Simulation summary

| Compound | Space group | System | Method | Remark | Principal ¹³C hyperfine value (smallest in size) [MHz] | Principal ¹³C hyperfine value (middle in size) [MHz] | Principal ¹³C hyperfine value (largest in size) [MHz] | Core-polarization part of the isotropic ¹³C hyperfine coupling [MHz] |
|---|---|---|---|---|---|---|---|---|
| cubic diamond (C) | - | N-Al pair (N_C–Al_C), charge +1, spin 1/2, about Cs symmetry, nucleus: C with 3 C at 1.49 to 1.51 Å and 1 Al at 1.79 Å, with the most spin, mean of 2 alike | DFT-HSE06 | probably depends on the cell's size | 0.53 | 0.58 | 63.9 | -24.4 |
| 4H-SiC | P6_3mc | vacancy-S pair (V_Si–S_C), 4H polytype, charge -1, spin 1/2, on the hexagonal site of C and the quasi-cubic site of Si, about C1 symmetry, nucleus: C with 3 Si at 1.84 to 1.85 Å, with the most spin | DFT-HSE06 | - | 45.0 | 45.1 | 231 | -71.2 |